First-principles data

| Formula | Symmetry | System | Functional | Remark | Result |
|---|---|---|---|---|---|
| GeNiTa(0 1 0) | Pnma | 7.5 Å thick film | r²SCAN | - | surface energy 2.44 J/m2 |
| CaCs₂Se₄Zn₂ | C2/m | - | r²SCAN+SOC | - | theoretical band gap 2.43 eV |
| MnAg3Se4 | I-42m | Fe substituting for Mn, 1 in 4 | r²SCAN+rVV10 | doubtful: it includes the strain energy of another functional's geometry | substitution energy 0.62 eV |
| spinel MnO₂ | - | neutral F interstitial, supercell of 24 atoms, under oxygen-rich conditions | PBEsol | not the ground state | defect formation energy 1.54 eV |